formula, space group, system, method, calculated band gap [eV]
C12H12O4, C2/m, at 4.5 GPa, HISS+SOC, 6.5